First-principles data

[LAK on r²SCAN geometries] amorphous oxide of In and Ga in the atomic ratio 1:5, O atom (bonded to 1 In and 2 Ga; 3.97 Å from the defect) at interstitial H (charge +1; as a hydroxyl; nearest metals Ga at 2.4 Å, Ga at 2.5 Å, In at 2.5 Å, Ga at 2.7 Å and Ga at 3.3 Å) (remark: such values missed their lab check; a learned potential made the glass): quadrupole coupling C_Q of ¹⁷O = 5.63 MHz